Simulation summary

Formula	Symmetry	Case	Functional	Remark	Result
InGaZnO4 in the amorphous phase	-	In atom (neighbours O at 2.04, 2.11, 2.16, 2.24 and 2.26 Å; H at 2.13 Å; nearest metal Zn at 3.04 Å; 2.13 Å from the defect) at an O vacancy holding two H (charge +1; as two H on metals; the missing O was bonded to 3 In and 1 Zn; nearest metals Zn at 1.7 Å, In at 2.3 Å, In at 2.3 Å, In at 2.5 Å and Zn at 3.0 Å)	HSE06 on r2SCAN geometries	a learned potential made the glass; the structure isn't a minimum in HSE06; this method's Ga and In couplings were 30 to 70% too small in two measured radicals; the isotropic part lacks core polarization; this form is never the stable one in HSE06	isotropic ¹¹⁵In hyperfine coupling 7.1 MHz; principal ¹¹⁵In hyperfine value (smallest in size) -5.5 MHz; principal ¹¹⁵In hyperfine value (middle in size) -9.5 MHz; principal ¹¹⁵In hyperfine value (largest in size) 36.1 MHz
Σ87 (11 -7 2)[11-2] symmetric tilt grain boundary in bcc W	-	-	PBEsol + SOC + Landauer transport	the same calculation in r2SCAN missed its lab check	specific resistance 1.43 fΩ m²; mean electron reflection probability 52.7 %; Landauer conductance per area 0.3681 ×10¹⁵ S/m²
amorphous Si3N4 with 4.3×10¹⁴ cm⁻² NH2 and 4.3×10¹⁴ cm⁻² NH	-	reaction Ru(tmm)(CO)3 → Ru(tmm)(CO)2* + CO (Ru(tmm)(CO)3 = tricarbonyl(trimethylenemethane)ruthenium) at a full inhibitor layer of butylamine (bound by BuNH2 → C4H11N*; 1.7 per nm²), 1.16 nm² supercell, gas pressure 10 Pa	transition-state theory on HSE06-D3(BJ)//r2SCAN+rVV10	not checked against measurements; an unconfirmed saddle; its edge-sharing tetrahedra may be unusually reactive; one patch of a glass that a learned potential made; the reference layer relaxed to a lower form; the slab has a lower form; with estimated vibrations	log10 of the rate constant of the reaction from the adsorbed state in s⁻¹ (250 °C) -4.9
As2 Cu4 K1	No. 166	relaxed using the r2SCAN functional	PBEsol + Boltzmann transport with a constant mean free path	the same calculation in r2SCAN missed its lab check; the mean Hall coefficient's sign depends on the scattering that is assumed; so anisotropic that a polycrystal's value can lie far from the mean; numerically unsure, as it hardly conducts in one direction	apparent carrier density from the size of the mean Hall coefficient at 295 K 0.499 ×10²² cm⁻³
V_O with added N near the a-Al2O3/a-InGaZnO4 interface	-	d_int = 2.0 Å (in a-Al2O3, from interface #1)	r²SCAN	one site in one model; a metastable level in HSE06; the glass itself may hold the carrier; includes a wider rearrangement of the stack; the same calculation in HSE06 missed its lab check	transition level above valence band of amorphous InGaZnO4 (+2/+1) 1.26 eV; transition level above valence band of amorphous InGaZnO4 (+1/0) 0.78 eV; transition level above valence band of amorphous InGaZnO4 (0/-1) 0.55 eV
Si32P4O74 supercell representing PSG with Si/P = 8	-	reaction Si-O + HBr → Si-Br + H-O of one molecule with one Si-O bond, single site chosen for a low-energy product: bond length 1.63 Å, Si under attack with 4 O neighbors, departing O with 2 Si neighbors and a bond angle of 137°	PBE0-D3(BJ) on r2SCAN+rVV10 geometries	not checked against measurements; the glass is a bond-switching model	energy of the molecule beside the bond before it reacts (relative to the free gas and the empty glass) -0.47 eV
gas-phase dissociative electron attachment e⁻ + SiH2F(NsBu2) → SiHF(NsBu2)⁻ + H	-	-	PBE0-D3(BJ)//ωB97X-D3(BJ)	not checked against measurements	thermochemical threshold energy at 0 K 2.49 eV
Σ = 3 asymmetrical [1-10] tilt boundary (552)/(112) in b.c.c. tantalum	-	-	r²SCAN	not checked against measurements; may depend on the cell's size	work of separation to the crystal's plain, relaxed faces 4.53 J/m²